First-principles data

When 3C-SiC [F$\bar{4}$3m, No. 216] is calculated with optB88-vdW (remark: doubtful: it includes the strain energy of another functional's geometry), the energy relative to the R3m structure is -1.07 meV/atom.